Pt2ZnCu5 (I4/mmm) / r2SCAN / phonon-limited basal-plane resistivity at 300 K 3.378 μΩ cm / c-axis electron-phonon resistivity at 300 K 4.179 μΩ cm / total EPC strength λ 0.106 / electron MFP at 300 K 37.68 nm
Heusler ScPd2In (Fm-3m), on the lattice of TiPd2In / HSE06 / electronic DOS in a window of about ±0.2 eV centered on the Fermi energy 0.374 states/eV per atom / mean carrier speed at the Fermi energy 8.325 10⁵ m/s
γ′-GaSe (R-3m), -1.5% biaxial strain in the (0001) plane / PBEsol+D3 / theoretical bandgap energy 0.94 eV [experiment: unstrained GaSe (phase not stated): band gap = 2.0 eV]
Ga7AlAs7P (R3m) / PBEsol / average volume per atom 22.4 Å^3/atom
AlGeP (P3m1) / r2SCAN / ρ_calc 3.380 g/cc / nearest-neighbor distance averaged over all atoms 2.379 Å / lattice parameter a 3.920 Å / unit-cell parameter c 9.641 Å / average of the 4 shortest interatomic distances from the Ge site 2.423 Å
Al4AsBi3 (R3m) / PBEsol / ΔE_f 0.02 eV atom⁻¹
KHF2 (R-3m) / optPBE-vdW / theoretical minimum vertical band gap 6.635 eV
CaSrICl3 (R3m) / r2SCAN (remark: doubtful: two programs disagree under PBEsol) / unit-cell parameter c 30.54 Å